Computed values

At the PBE0-D3(BJ) level, gaseous Se(NHtBu)2 shows a distance from the central Se to the ligand N atom of 1.829 Å, a q_IAO of the central Se of 0.44 e and a Bader charge of the central Se atom of 0.74 e. According to RPBE//rev-vdW-DF2, SiI3OCH(CH3)2 adsorbed on Si/Ti-terminated C54-TiSi2(131) (axes a < b < c) (remark: the same calculation in rev-vdW-DF2 missed its lab check; an adsorbate has partly split; some starts fell apart, so it may be short-lived) has an adsorption energy E_ads (negative = bound) of -0.89 eV and a formation energy w.r.t. CH₄(g), H₂O(g), SiH₄(g), HI(g) and H₂(g) of -0.72 eV. At the r2SCAN on r2SCAN+rVV10 geometries level, a free-standing (001) film of 6 cation layers cut from polar orthorhombic (Pca21) HfO2 (polar axis c, with 1 × (3 O replaced by 2 N) on each face per 26 Å² cell, faces named by its polarization as cut) (remark: not checked against measurements; the film left that phase as it relaxed, and what it became depends on the search; rough, as the bare film leaves this phase) shows an energy to replace 3 O of the bare film with 2 N, using NH₃ and producing H₂O (negative if favored) of 5.772 eV. At the transition-state theory on optB88-vdW//r2SCAN+rVV10 level, the reaction Ru(dmbd)(CO)3 → Ru(dmbd)(CO)2* + CO* (Ru(dmbd)(CO)3 = tricarbonyl(2,3-dimethylbutadiene)ruthenium) at a full inhibitor layer of butanal (bound by butanal → C4H7O* + ½ H2; 3.8 per nm²), less one molecule per cell, on bare Ru(0001) (1.57 nm² cell, gas at 10 Pa) (remark: not checked against measurements; a higher saddle may lie on the way; an unconfirmed saddle; the inhibitors move aside, over an unknown barrier; the rate leaves out the wait in a deeper state, so may be far too fast; with estimated vibrations) shows a lg(r_net / s⁻¹) per site, competing pathways excluded, T = 150 °C of 4.2, a lg(r_net / s⁻¹) per site, competing pathways excluded, T = 250 °C of 4.1 and a lg(r_net / s⁻¹) per site, competing pathways excluded, T = 350 °C of 4.0. At the RPBE on rescaled r2SCAN geometries level, the bound vacancy–fluorine pair in Al in Fm3̄m (F coordination: 3 Al, incl. E_f(vacancy), F source: F₂ gas) (remark: not checked against measurements) shows a heat of solution without zero-point correction of -2.12 eV and an E_sol incl. r2SCAN ZPE of -2.10 eV. At the ωB97M-V//ωB97X-D3(BJ) level, the gas-phase dissociative electron attachment e⁻ + Hf(NMe2)2(OMe) → Hf(NMe2)2⁻ + OCH3 (remark: not checked against measurements) shows a 0 K thermochemical threshold energy of 4.92 eV. At the LAK ΔSCF on r2SCAN geometries level, an In atom (neighbours O at 2.09, 2.17, 2.19, 2.20 and 2.20 Å; nearest metal Zn at 2.89 Å; 2.5 Å from the defect) at an O vacancy (charge +2; the missing O was bonded to 2 In and 1 Ga; nearest metals Ga at 2.4 Å, In at 2.5 Å, In at 2.5 Å, Ga at 3.0 Å and Zn at 3.1 Å) in amorphous InGaZnO₄ (remark: not checked against measurements; a learned potential made the glass; without the cell's charged background, about 0.2 eV higher per unit of positive charge) shows a ΔBE(In 3d) relative to the In mean in the defect-free film of 0.45 eV. At the RPA+rSE@PBEsol//r2SCAN+rVV10 level, AlMe3 adsorbed on Si(111), with one H on each top Si atom (coverage 0.87 per nm², intact) (remark: not checked against measurements; counts from the monomer, though the vapour can be largely dimers) shows an adsorption energy (negative if bound) of -0.41 eV.